Task: estimate the r²SCAN result for Nb2RhPd [P4/mmm].
Answer: plasma frequency 6.40 eV, rms Fermi velocity 5.35 ×10⁵ m/s, resistivity times mean free path 6.80 ×10⁻¹⁶ Ω m², lowest plasma frequency 6.07 eV, highest plasma frequency 6.56 eV and resistivity times mean free path along best axis 6.49 ×10⁻¹⁶ Ω m²

Q: What does r²SCAN give for Mg3Ni2Sn2 [R-3m]?
A: The plasma frequency is 5.26 eV, the rms Fermi velocity is 7.55 ×10⁵ m/s, the resistivity times mean free path is 13.9 ×10⁻¹⁶ Ω m², the lowest plasma frequency is 4.67 eV, the highest plasma frequency is 5.53 eV and the resistivity times mean free path along best axis is 13.2 ×10⁻¹⁶ Ω m².

Q: What does r²SCAN give for Sc3AsS [Pnma]?
A: The plasma frequency is 1.69 eV, the rms Fermi velocity is 1.90 ×10⁵ m/s, the resistivity times mean free path is 34.5 ×10⁻¹⁶ Ω m², the lowest plasma frequency is 1.19 eV, the highest plasma frequency is 1.94 eV and the resistivity times mean free path along best axis is 27.2 ×10⁻¹⁶ Ω m².

Q: What does r²SCAN give for Sc5Sn2Sb [I4/mcm]?
A: The plasma frequency is 2.11 eV, the rms Fermi velocity is 2.23 ×10⁵ m/s, the resistivity times mean free path is 27.1 ×10⁻¹⁶ Ω m², the lowest plasma frequency is 1.70 eV, the highest plasma frequency is 2.29 eV and the resistivity times mean free path along best axis is 24.1 ×10⁻¹⁶ Ω m².

Q: What does r²SCAN give for MgV4Ir5 [P4/mmm]?
A: The plasma frequency is 5.22 eV, the rms Fermi velocity is 4.65 ×10⁵ m/s, the resistivity times mean free path is 9.17 ×10⁻¹⁶ Ω m², the lowest plasma frequency is 4.11 eV, the highest plasma frequency is 5.69 eV and the resistivity times mean free path along best axis is 7.70 ×10⁻¹⁶ Ω m².

Task: estimate the r²SCAN result for Ta4FeAs [P4/mcc].
Answer: plasma frequency 2.09 eV, rms Fermi velocity 2.12 ×10⁵ m/s, resistivity times mean free path 27.6 ×10⁻¹⁶ Ω m², lowest plasma frequency 1.80 eV, highest plasma frequency 2.57 eV and resistivity times mean free path along best axis 19.9 ×10⁻¹⁶ Ω m²

Q: What does r²SCAN give for Sc3ON2 [Immm]?
A: The plasma frequency is 5.12 eV, the rms Fermi velocity is 7.43 ×10⁵ m/s, the resistivity times mean free path is 14.2 ×10⁻¹⁶ Ω m², the lowest plasma frequency is 4.80 eV, the highest plasma frequency is 5.41 eV and the resistivity times mean free path along best axis is 13.1 ×10⁻¹⁶ Ω m².

Q: What does r²SCAN give for FeCo [Cmmm]?
A: The plasma frequency is 6.94 eV, the rms Fermi velocity is 6.51 ×10⁵ m/s, the resistivity times mean free path is 8.54 ×10⁻¹⁶ Ω m², the lowest plasma frequency is 6.58 eV, the highest plasma frequency is 7.23 eV and the resistivity times mean free path along best axis is 8.23 ×10⁻¹⁶ Ω m².